Calculated properties

[DFT (r2SCAN)] Fr₂NaMnH₆ [#164]: main component Vzz of the EFG tensor at Fr = 19.2 ×10²¹ V/m², ηQ(Fr) = 0.00, main component Vzz of the EFG tensor at Na = -3.51 ×10²¹ V/m², ηQ(Na) = 0.00, abs(CQ) for Na = 8.83 MHz, highest pure quadrupole resonance frequency of sodium = 4.41 MHz
[DFT (r2SCAN)] CaCuAl3 [Pnma]: small-sphere absorption in water over the 400–700 nm range = 9.9 μm²/μm³, small-sphere absorption in water over the 700–1350 nm range = 4.4 μm²/μm³
[r2SCAN+U] Sr₂FeTeO₆ [#2]: elastic constant C24 = 8.0 GPa, elastic constant C25 = -7.8 GPa, elastic constant C26 = -4.0 GPa, elastic constant C34 = 15.1 GPa, elastic constant C35 = -11.0 GPa, elastic constant C36 = -6.9 GPa
[DFT (r2SCAN)] YCuZnSi₂ [#119]: main component Vzz of the EFG tensor at Zn = -2.40 ×10²¹ V/m², ηQ(Zn) = 0.00, abs(CQ) for Zn = 7.08 MHz, highest pure quadrupole resonance frequency of zinc = 2.12 MHz, main component Vzz of the EFG tensor at Si = 1.84 ×10²¹ V/m², ηQ(Si) = 0.42